Calculated properties

Task: estimate the DD-RSH-CAM result for a fluorine interstitial (F(i)) in cubic Mg3CdTe4 in P-43m (an ordered alloy) (remark: the guest may have taken a host atom's site).
Answer: distance from the F atom to its nearest neighbour, Mg (charge +3) 1.89 Å